Simulation summary

PBEsol predicts that the (110) surface of TiAl in Pmmm (4.7 Å film) has an average nearest-neighbour interatomic distance of 2.678 Å, a slab thickness d between the centres of the outermost atoms of 2.567 Å and a smallest interatomic separation of 2.622 Å.